DFT results

Rh3IrZn2 [P4/mmm] | r2SCAN meta-GGA | imaginary part of the dielectric constant due to interband transitions at 3 eV: 15 | imaginary part of the dielectric constant due to interband transitions at 5 eV: 5.7